Calculated properties

Q: What does revPBE give for rhombohedral Fe2NF (R-3m)?
A: The net magnetization is 0.75 Bohr magnetons per atom.